[r2SCAN] Ca3Y3Ni4Al6O24 (R-3c, #167): formation energy = -2.7 eV per atom
[r2SCAN] Mo2FeBe2 (P4/mbm, #127): volume = 12 Å³ per atom
[r²SCAN+U] La2NiMnO6 (R32, #155): largest atomic moment = 2.74 μB, magnetisation = 0.00 T, lead of parallel spins over the best other order = -24 meV per magnetic atom; vs experimental value: La2NiMnO6 (double perovskite): ordered moment = 3 μB (ceramic, for Mn, neutron diffraction); La2NiMnO6 (double perovskite, P21/c): saturation moment per atom = 0.496 μB (ceramic, low temperature)
[r²SCAN+rVV10] P2Se3 (C2/c, #15), without spin polarization: volume = 27 Å³ per atom
[r2SCAN] SrCa3Ti3VN8 (P21/m): bulk modulus = 131 GPa
[r2SCAN] CaCuSnS2 (P2_1/m, #11): formation energy = -1.1 eV per atom
[r2SCAN] NaCaMgAlSi4O12 (C2, #5), (110)-oriented surface: surface energy = 1.1 J/m²
[an optimally tuned hybrid (PBE-based, with a spin-orbit correction)] LiSrP (P6_3/mmc, #194): calculated excess of the least direct gap over the band gap, by the optimally tuned hybrid = 0.10 eV
[r2SCAN] KCaCl3F18 (P3, #143): formation energy = -1.3 eV per atom
[r2SCAN] CsTiTe2 (P-3m1, #164) (remark: the magnetic order is undecided): magnetic moment = 0.2 μB per atom
[r²SCAN+rVV10] Bi3GaSe6 (P2_1/m, #11): volume = 29 Å³ per atom
[r2SCAN] Mg3ZrO5 (P4_2/mmc, #131): density = 3.66 g/cm³, energy above competing phases = 281 meV/atom, cohesive energy = 5.73 eV/atom, states at Fermi level = 0.05 per eV per atom
[DD-RSH-CAM with spin-orbit coupling] BaHfSe3 (Pnma, #62): calculated excess of the least direct gap over the band gap by DD-RSH-CAM = 0.00 eV
[r2SCAN] In2IrO6 (P4_2/mnm, #136): formation energy = -1.3 eV per atom
[r2SCAN] Cs3Fe2Br9 (R-3c, #167): density = 4.29 g/cm³, energy above competing phases = 14 meV/atom, cohesive energy = 3.02 eV/atom
[r2SCAN] CaCoCrVSe6 (P312, #149): volume = 22 Å³ per atom
[r2SCAN] Y2Zr2O7 (P1, #1), (01-1)-oriented surface: surface energy = 1.0 J/m²
[r2SCAN] NbV5In2 (P-4m2, #115): volume = 17 Å³ per atom
[r2SCAN] Pd5Ag2Si3 (P-1, #2): calculated band gap = 0.0 eV
[r2SCAN] HfCrAs (P-62m), (10-11) surface: surface energy = 1.7 J/m²
[r²SCAN+rVV10] ZnBe2S3 (Cmc21): volume = 16 Å³ per atom
[r2SCAN] CoIr (Pnma, #62): density = 16.50 g/cm³, energy above competing phases = 49 meV/atom, cohesive energy = 5.88 eV/atom, states at Fermi level = 1.09 per eV per atom
[r2SCAN] MnTiN (P4/mmm, #123): density = 5.70 g/cm³, energy above competing phases = 63 meV/atom, cohesive energy = 5.47 eV/atom, states at Fermi level = 0.37 per eV per atom
[r2SCAN] TaWO4 (I4_1md, #109), (100)-oriented surface: work function = 4.2 eV
[PBEsol+DMFT at 600 K with a fixed double counting, paramagnetic] LuFe2GeC (Cmcm, #63), double counting: fixed, bands: pbesol, kelvin: 600: paramagnet's gap by DMFT = 0.0 eV, mass enhancement by DMFT = 2.10, electronic heat capacity coefficient γ by DMFT, per formula unit = 35.2 mJ/(mol K²), paramagnet's largest lasting local moment along one axis by DMFT = 0.74 μB, largest instantaneous local moment along one axis by DMFT = 1.87 μB
[HSE06] Pr3Ru2O8 (P4/mmm, #123) (remark: 4f levels left out): calculated least direct gap = 1.02 eV
[r²SCAN+U] Cu4FeTiO6 (P-1, #2): gain of a spin spiral over the lowest collinear order = 1.0 meV per magnetic atom, period of the spin spiral = 18 Å, angle from collinear of the spiral's nearest spins that turn = 59 °, twist of the spin spiral = 205 ° per nm
[r²SCAN+rVV10 fit to orders] CrTeAt (I41md): magnon bandwidth by the fit to orders = 145 meV, Curie-Weiss temperature by the fit to orders = 548 K, mean-field Curie temperature by the fit to orders = 548 K, spin-wave stiffness by the fit to orders = 227 meV Å²
[r2SCAN] Nb4C3N (R-3m, #166): magnetic moment = 0.0 μB per atom
[r2SCAN] ScV2Ge (Cmcm, #63): formation energy = -0.5 eV per atom
[r²SCAN+rVV10] BeSn2N2 (P2_1, #4): density = 6.13 g/cm³, energy above competing phases = 210 meV/atom, cohesive energy = 4.31 eV/atom
[r²SCAN+U] NiO (P6_3/mmc, #194): largest atomic moment = 1.65 μB, magnetisation = 0.00 T, lead of parallel spins over the best other order = -98 meV per magnetic atom; vs experimental value: NiO (Fm-3m): ordered moment = 2 μB (for Ni, bulk)